{"formula": "Pm-3m Sc3InN(100) on Cmcm TiSi2(010)", "xc": "r2SCAN+rVV10", "remark": "the work of separation and contact potential missed their lab checks", "ideal work of separation (W_sep) [J m⁻²]": 2.58, "contact potential difference [eV]": -1.51}
{"formula": "triclinic C₁₆H₁₆Cl₂N₂O₃", "sg": "P1̄, No. 2", "xc": "r2SCAN+rVV10 shifted to the HSE06 gap", "ideal PCE at 0.5 μm absorber thickness (direct transitions only) [%]": 0.7}
{"formula": "cubic Ca₆Ge₂N", "sg": "Fm3̄m, No. 225", "xc": "r2SCAN", "mean atomic volume [Å3/atom]": 25}
{"formula": "tetragonal Ti₄MnPd₁₅", "sg": "P4/mmm, No. 123", "xc": "r2SCAN + spin-orbit coupling", "orbital magnetic moment of manganese with spins along c [μ_B]": 0.013, "orbital contribution to the Mn magnetic moment with spins oriented along the a axis [μ_B]": 0.013}
{"formula": "trigonal AgCuOsCl₆", "sg": "P3̄1c, No. 163", "case": "Mössbauer hyperfine parameters of 189Os", "xc": "r2SCAN", "Os quadrupole coupling constant [mm/s]": 1.12, "principal EFG component V_zz at the Os site [×10²¹ V/m²]": 1.57, "quadrupole asymmetry parameter for osmium": 0.00}
{"formula": "orthorhombic MgPtCuAu", "sg": "Pmmm, No. 47", "xc": "r2SCAN", "principal EFG component V_zz at the Pt site [×10²¹ V/m²]": -11.9, "quadrupole asymmetry parameter for platinum": 0.74}
{"formula": "orthorhombic Ag₂S", "sg": "Cmcm, No. 63", "measured": "Ag2S (α): band gap = 1.0 eV (approximate)", "xc": "GW (G0W0 from r2SCAN)", "calculated band gap E_g [eV]": 2.2}
{"formula": "Rb2LiNpCl6", "sg": "C2/m", "xc": "r2SCAN+rVV10", "crystal binding energy relative to isolated atoms [eV atom⁻¹]": 3.96, "theoretical density [g/cc]": 3.70}
{"formula": "trigonal Ba₃NpRe₂N₈", "sg": "P3̄m1, No. 164", "xc": "r2SCAN", "net spin moment [Bohr magnetons per atom]": 0.0}
{"formula": "LaCo13", "sg": "Fm-3c", "xc": "r2SCAN", "real permittivity ε′ at 633 nm": -4.9}
{"formula": "diamond-cubic Ge", "sg": "Fd3̄m, No. 227", "case": "defect pair of a substitutional aluminum impurity and a substitutional gallium impurity (Al_Ge–Ga_Ge)", "xc": "r2SCAN", "(2-/-) level relative to the valence band maximum [eV]": 0.15}
{"formula": "monoclinic Na₂BeB₂O₅", "sg": "C2/c, No. 15", "case": "native boron interstitial (Bᵢ)", "xc": "r2SCAN with HSE06 band edges", "remark": "further charges may be stable", "number of unpaired electrons in the +3 charge state": 0.00, "number of unpaired electrons in the +1 charge state": 0.00, "number of unpaired electrons in the 0 charge state": 1, "number of unpaired electrons in the -1 charge state": 0.00}
{"formula": "orthorhombic BaSrAl", "sg": "Cmcm, No. 63", "xc": "r2SCAN", "magnitude of C_Q(Sr) [MHz]": 16.5, "Sr NQR frequency ν_NQR (highest line) [MHz]": 2.75, "principal EFG component V_zz at the Al site [×10²¹ V/m²]": -1.47, "quadrupole asymmetry parameter for aluminum": 0.14, "magnitude of C_Q(Al) [MHz]": 5.20, "Al NQR frequency ν_NQR (highest line) [MHz]": 1.55}
{"formula": "CuNb2Se4S2", "sg": "C2/m", "xc": "r2SCAN+rVV10", "magnitude of C_Q(Nb) [MHz]": 41.1, "Nb NQR frequency ν_NQR (highest line) [MHz]": 6.69, "principal EFG component V_zz at the S site [×10²¹ V/m²]": 5.76, "quadrupole asymmetry parameter for sulfur": 0.18, "magnitude of C_Q(S) [MHz]": 9.66, "S NQR frequency ν_NQR (highest line) [MHz]": 4.86}
{"formula": "tetragonal Ti₂FeAu", "sg": "P4/mmm, No. 123", "xc": "r2SCAN", "principal EFG component V_zz at the Au site [×10²¹ V/m²]": -15.7, "quadrupole asymmetry parameter for gold": 0.00, "magnitude of C_Q(Au) [MHz]": 208, "Au NQR frequency ν_NQR (highest line) [MHz]": 104}
{"formula": "cubic WN₂", "sg": "Fd3̄m, No. 227", "case": "nitrogen-on-tungsten antisite (N_W), equilibrated with the crystal's decomposition phases", "xc": "r2SCAN with HSE06 band edges", "remark": "further charges may be stable; From another starting structure this defect rearranged the whole cell, so a lower form exists, its energies are upper limits, and its levels may be wrong", "formation energy (E_F = E_g/2) [eV]": 4.65}
{"formula": "orthorhombic Ag₂GeTeS₂", "sg": "Imm2, No. 44", "case": "nitrogen replacing sulfur (N_S)", "xc": "HSE06", "(-/0) level relative to the valence band maximum [eV]": 0.23, "(-/0) level's depth below the conduction band minimum [eV]": 0.75}
{"formula": "monoclinic Au(SeH)Se", "sg": "C2/m, No. 12", "xc": "r2SCAN+rVV10", "principal EFG component V_zz at the Au site [×10²¹ V/m²]": 24.1, "quadrupole asymmetry parameter for gold": 0.35, "magnitude of C_Q(Au) [MHz]": 319, "Au NQR frequency ν_NQR (highest line) [MHz]": 162}
{"formula": "orthorhombic Rh₂Ge", "sg": "Pnma, No. 62", "xc": "r2SCAN", "minimum unscreened plasma energy over polarizations [eV]": 2.78, "lowest plasmon energy [eV]": 22.49, "width of the hyperbolic region [eV]": 0.00}
{"formula": "tetragonal ZnGeAs₂(110)/cubic SiGe(110) interface", "xc": "r2SCAN+rVV10", "remark": "not checked against measurements", "VBM of ZnGeAs₂ relative to SiGe [eV]": -0.19, "CBM of ZnGeAs₂ relative to SiGe [eV]": -0.27}
{"formula": "hexagonal CaHgSn", "sg": "P6₃/mmc, No. 194", "xc": "r2SCAN", "principal EFG component V_zz at the Hg site [×10²¹ V/m²]": 36.8, "quadrupole asymmetry parameter for mercury": 0.00}
{"formula": "cubic BaSr₃Au₄", "sg": "Im3̄m, No. 229", "xc": "r2SCAN", "principal EFG component V_zz at the Au site [×10²¹ V/m²]": 9.06}
{"formula": "thortveitite-type Sc2Ge2O7", "sg": "C2/m", "case": "Sb on Ge's site, in the growth that favours it most", "xc": "r2SCAN with HSE06 band edges", "remark": "The perfect crystal gains by a distortion that a defect or a carrier set off in another calculation, so it is probably unstable at 0 K, and these numbers are for the undistorted form", "formation energy at the VBM for charge state +1 [eV]": -2.20, "formation energy at the VBM for charge state 0 [eV]": 2.10, "formation energy at the VBM for charge state -1 [eV]": 5.31}
{"formula": "AlGaSb₂(001)/TiAl interface", "xc": "r2SCAN", "interfacial energy σ [J m⁻²]": 0.83}
{"formula": "tetragonal Sr₂IrPt₃Sn₄", "sg": "P4̄m2, No. 115", "case": "Mössbauer hyperfine parameters of 193Ir", "xc": "r2SCAN", "ΔE_Q(Ir) [mm/s]": -1.00, "principal EFG component V_zz at the Ir site [×10²¹ V/m²]": -6.50, "quadrupole asymmetry parameter for iridium": 0.00}
{"formula": "scheelite LuNbO4", "sg": "I41/a", "case": "interstitial Nb", "xc": "r2SCAN with HSE06 band edges", "remark": "further charges may be stable", "(4+/5+) level relative to the valence band maximum [eV]": 3.14, "(4+/5+) level's depth below the conduction band minimum [eV]": 2.21, "(2+/4+) level relative to the valence band maximum [eV]": 3.25, "(2+/4+) level's depth below the conduction band minimum [eV]": 2.10, "(+/2+) level relative to the valence band maximum [eV]": 3.48, "(+/2+) level's depth below the conduction band minimum [eV]": 1.87}
{"formula": "BaAuO2", "sg": "P63/mmc", "xc": "r2SCAN", "principal EFG component V_zz at the Au site [×10²¹ V/m²]": -55.1, "quadrupole asymmetry parameter for gold": 0.00}
{"formula": "IrAl6Si2", "sg": "P-62m", "case": "193Ir Mössbauer spectrum", "xc": "r2SCAN", "ΔE_Q(Ir) [mm/s]": 2.97, "principal EFG component V_zz at the Ir site [×10²¹ V/m²]": 19.2, "quadrupole asymmetry parameter for iridium": 0.00}
{"formula": "orthorhombic ZrS₃", "sg": "Cmcm, No. 63", "xc": "r2SCAN + spin-orbit coupling", "remark": "The undoped crystal's own electrons and holes change the coefficient by 10 μV/K or more up to 10¹⁸ per cm³ at 900 K, and the second set's often at heavier doping and lower temperature too. Those values hang on the gap, and on giving electrons and holes the same relaxation time. r2SCAN usually makes a gap too narrow. HSE06 gives these bands a gap of 1.82 eV", "intrinsic a-axis thermopower at 600 K [uV/K]": -564, "intrinsic Seebeck coefficient along the b axis at 600 K [uV/K]": -837, "undoped c-axis Seebeck coefficient at 600 K [uV/K]": -469}
{"formula": "orthorhombic CaIrZnAl", "sg": "Cmc2₁, No. 36", "xc": "r2SCAN", "magnitude of C_Q(Ir) [MHz]": 98.1, "Ir NQR frequency ν_NQR (highest line) [MHz]": 51.5}
{"formula": "rhombohedral Ca₂CdOsO₆", "sg": "R3, No. 146", "case": "Mössbauer hyperfine parameters of 189Os", "xc": "r2SCAN", "Os quadrupole coupling constant [mm/s]": 12.71, "principal EFG component V_zz at the Os site [×10²¹ V/m²]": 17.9, "quadrupole asymmetry parameter for osmium": 0.00}
{"formula": "triclinic Ag₂PdIrF₈", "sg": "P1̄, No. 2", "xc": "r2SCAN", "principal EFG component V_zz at the Ir site [×10²¹ V/m²]": -23.5, "quadrupole asymmetry parameter for iridium": 0.31, "magnitude of C_Q(Ir) [MHz]": 463, "Ir NQR frequency ν_NQR (highest line) [MHz]": 235}